{"compound": "N3 Nb1 Ta1 V1", "space_group": "P3m1", "system": "neutral missing Ta atom, 24-atom supercell, elemental reference states", "method": "optB88-vdW", "remark": "doubtful: it includes the strain energy of another functional's geometry", "E_f [eV]": 3.73}
{"compound": "SnSi3", "space_group": "P21/m", "system": "Bi substituting for Sn, 1 in 8", "method": "AM05", "remark": "doubtful: it includes the strain energy of another functional's geometry", "substitutional energy [eV]": 0.84}